DFT results

r2SCAN+rVV10//rev-vdW-DF2 run on CH3CH2CH2C adsorbed on Si-terminated Mo3Si(110) (remark: the same calculation in rev-vdW-DF2 missed its lab check) finished: formation energy relative to CH4(g) and H2(g) = 3.33 eV
LAK on r2SCAN geometries run on low-density a-InGaZnO4 (ρ = 4.75 g/cm³), Zn atom (bonded to 4 O; 3.79 Å from the defect) at interstitial H (charge -1; as a hydroxyl; nearest metals Zn at 2.5 Å, Zn at 2.5 Å, Zn at 3.2 Å, Ga at 3.6 Å and In at 3.6 Å) (remark: such values missed their lab check; a learned potential made the glass; metals trap two of the electrons, and in HSE06 such forms are almost never as stable as charge +1) finished: zinc-67 quadrupolar coupling C_Q = -25.8 MHz
LAK + Boltzmann transport with a constant mean free path run on orthorhombic Cu2GeSe3 (Imm2), r2SCAN structure, axes a < c < b (remark: the same calculation in r2SCAN missed its lab check; its Fermi surface is small, so slight doping could change this greatly; it has a gap, or nearly one, in some functional, so may be no metal; a component's sign depends on the scattering that is assumed; so anisotropic that a polycrystal's value can lie far from the mean) finished: normal Hall coefficient at 295 K (low field along a, negative for n-type conduction) = -173 ×10⁻¹⁰ m³/C, ordinary Hall effect (OHE) coefficient in a weak b-axis magnetic field at 295 K (negative for electrons) = 104 ×10⁻¹⁰ m³/C, ordinary Hall resistivity per unit field ρ_H/B at 295 K for weak B along c (negative for electron-like conduction) = -147 ×10⁻¹⁰ m³/C, ordinary Hall coefficient R_0 in the weak-field limit at 295 K, averaged over directions (negative for electron-like carriers) = -71.8 ×10⁻¹⁰ m³/C
LDA run on perovskite compound BaZrO3, (001) film at +2% biaxial strain, space group Fmmm, pseudocubic axes a ≤ b (remark: the same calculation in r2SCAN+rVV10 missed its lab check; its symmetry isn't settled; r2SCAN+rVV10 missed a lab check of how strain shifts anatase's soft mode) finished: soft-mode wavenumber along a = 102 cm^-1, soft-mode frequency along the b axis = 87 cm^-1, soft-mode frequency (E ∥ c) = 105 cm^-1, soft-mode fraction of the ionic dielectric constant along a = 0.68, relative contribution of the soft mode to the lattice dielectric constant along b = 0.78, soft-mode fraction of the ionic dielectric constant along c = 0.50